Calculated properties

| formula | symmetry | method | result |
|---|---|---|---|
| V6MoMn | P4/mmm | r2SCAN meta-GGA | nearest neighbours (V–Mn) 2.57 Å; nearest neighbours (V–V) 2.57 Å; nearest neighbours (V–Mo) 2.60 Å |
| SrCaSn$_2$Br$_8$ | No. 10 | HSE06 hybrid DFT | computed band gap 3.25 eV |
| Cs$_2$MgGeS$_4$ | No. 70 | r2SCAN+rVV10 | electron density of states mass 1.2 m_e; effective density of conduction states at 300 K 3.3e+19 per cm³; distance to the next conduction band 0.01 eV; hole mass 2.4 m_e; hole density of states mass 2.9 m_e; effective density of valence states at 300 K 1.3e+20 per cm³ |
| Ni$_2$AuIn | No. 123 | r2SCAN meta-GGA | mean Bader basin volume (Ni) 12.1 Å³; mean Bader basin volume (Au) 18.8 Å³; mean Bader basin volume (In) 14.5 Å³ |
| CuSbSe$_2$ | No. 6 | r2SCAN+rVV10 | mean Bader charge (Cu) 0.41 e; mean Bader charge (Sb) 0.91 e; mean Bader charge (Se) -0.66 e |
| ZnMnSnO$_4$ | No. 91 | r2SCAN+U | largest spin moment within a sphere 4.18 μB; best other order less best altermagnet -2.0 meV per magnetic atom |
| Ba$_2$V$_5$O$_9$ | No. 123 | r2SCAN+U | field gradient Vzz (Ba) -1.57 ×10²¹ V/m²; field gradient's asymmetry (Ba) 0.88; quadrupole coupling size (Ba) 8.93 MHz; highest NQR line (Ba) 5.01 MHz |
| YRhSi | No. 129 | r2SCAN meta-GGA | absorption of a small sphere in water (400 to 700 nm) 18 μm²/μm³; absorption of a small sphere in water (700 to 1350 nm) 5.9 μm²/μm³ |